At the r2SCAN+rVV10 level, Hf(NEtMe)4 adsorbed on bare Ta(110) (coverage 0.81 per nm², intact) (remark: this method missed its lab check) shows a ΔE_ads (negative means binding) of -3.45 eV.

According to ωB97M-V//r2SCAN+rVV10, C2H4 on the hydroxylated (001) facet of monoclinic-phase HfO2 bearing 7.6 bridging OH nm⁻² (coverage 0.95 per nm², intact) (remark: not checked against measurements) has a ΔE_ads (negative means binding) of -0.45 eV.

According to RPBE//rev-vdW-DF2, H2O adsorbed on the Al/Cu-terminated (101) surface of θ-CuAl2 (remark: the same calculation in rev-vdW-DF2 missed its lab check) has a binding energy to the surface (negative if bound) of -0.23 eV.

At the rev-vdW-DF2//r2SCAN+rVV10 level, NO adsorbed on fluorinated bixbyite In2O3(111), with 3.4 bridging F per nm² (coverage 0.56 per nm², intact) (remark: not checked against measurements; a self-trapped state could be lower; the gap nearly closes, so it's sensitive to the cell and method; a bond of the surface opens) shows a ΔE_ads (negative means binding) of -0.60 eV.

According to rev-vdW-DF2, CH3 adsorbed on aluminum-terminated RuAl(100) with a precoverage of 2.5 ethylcyclopentadienyl per nm² (1.61 nm² cell) (remark: this method missed its lab check on clean surfaces; the layer rearranges into a higher form than its reference, and a lower one may exist; the search may have missed a lower arrangement of the layer) has a binding energy to the surface (negative if bound) of -2.03 eV.

At the RPBE//rev-vdW-DF2 level, CH3CH(CH3)OH adsorbed on Ru(0001) already carrying 2.9 CH2CHCH2 adsorbates per square nanometre (1.02 nm² cell) (remark: the same calculation in rev-vdW-DF2 missed its lab check on clean surfaces) shows a binding energy to the surface (negative if bound) of 0.51 eV.

At the rev-vdW-DF2 level, NH3 adsorbed on Mo(321) already carrying 14.4 NH adsorbates per square nanometre (1.11 nm² cell) (remark: this method missed its lab check on clean surfaces; the search may have missed a lower arrangement of the layer) shows a binding energy to the surface (negative if bound) of -0.70 eV and a coverage-induced change in adsorption energy from the clean surface (positive if weaker) of 0.49 eV.

At the r2SCAN+rVV10//rev-vdW-DF2 level, the SiH3N(C(CH3)(NCH3))(CH3) fragment on Co–Si-terminated CoSi2 (110) (remark: the same calculation in rev-vdW-DF2 missed its lab check; some starts fell apart, so it may be short-lived) shows a binding energy to the surface (negative if bound) of -1.23 eV and a formation energy referenced to gas-phase CH4, NH3, SiH4 and H2 of 3.64 eV.

According to r2SCAN+rVV10, HBr on Si-H- and NH-terminated β-Si3N4(0001) (6.0 and 6.0 per nm², respectively) (coverage 0.67 per nm², intact) (remark: not checked against measurements; at best metastable, as a reacted form is lower in r2SCAN+rVV10) has a ΔE_ads (negative means binding) of -0.35 eV.

According to RPBE//rev-vdW-DF2, WCl6 on Si-terminated tetragonal WSi2(112) with 6.4 preadsorbed Cl atoms per nm² (1.24 nm² cell) (remark: the same calculation in rev-vdW-DF2 missed its lab check on clean surfaces; the surface itself rearranges; it may split as it lands; a ligand has nearly left the adsorbed molecule; the layer has a lower arrangement that the search missed; may include a further rebuilding of the surface) has a binding energy to the surface (negative if bound) of 0.52 eV.

At the rev-vdW-DF2//r2SCAN+rVV10 level, trisilylamine adsorbed on Si(111), with one Cl on each top Si atom (coverage 0.87 per nm², intact) (remark: not checked against measurements) shows a ΔE_ads (negative means binding) of -0.35 eV.

At the RPBE level, PH3 adsorbate on the clean (111) surface of gold (coverage 0.86 per nm², intact) (remark: the same calculation in r2SCAN+rVV10 missed its lab check; the real surface's reconstruction is left out) shows a ΔE_ads (negative means binding) of -0.29 eV.

According to rev-vdW-DF2, SiH2I2 on Si-terminated C54 TiSi2(111) with a preadsorbed fluorine density of 15.4 × 10¹⁴ atoms/cm² (1.36 nm² cell) (remark: this method missed its lab check on clean surfaces; the surface itself rearranges; the layer rearranges into a lower form than its reference; the layer has a lower arrangement that the search missed; may include a further rebuilding of the surface) has a binding energy to the surface (negative if bound) of -0.44 eV.

At the RPBE//rev-vdW-DF2 level, SiH3CH3 on the Ni-terminated (100) surface of δ-Ni2Si (axes b < a < c) bearing 7.6 CH3 species per nm² (1.05 nm² cell) (remark: the same calculation in rev-vdW-DF2 missed its lab check on clean surfaces) shows a binding energy to the surface (negative if bound) of 0.12 eV.

According to rev-vdW-DF2, Rh(C2H4)2(O2C5H7) adsorbed on CH3-precovered Rh(111) at 6.4 CH3 nm⁻² (1.57 nm² cell, acac: acetylacetonate) (remark: this method missed its lab check on clean surfaces) has a binding energy to the surface (negative if bound) of -0.90 eV.

According to RPBE//rev-vdW-DF2, the CoH(PF3)4 adsorbate on the CoSi(100) slab with mixed Co–Si termination and a pre-existing adlayer of 2.6 N(CH3)2 units per nm² (1.56 nm² cell) (remark: the same calculation in rev-vdW-DF2 missed its lab check on clean surfaces; it may split as it lands) has a binding energy to the surface (negative if bound) of 0.30 eV and a coverage-induced change in adsorption energy from the clean surface (positive if weaker) of -0.28 eV.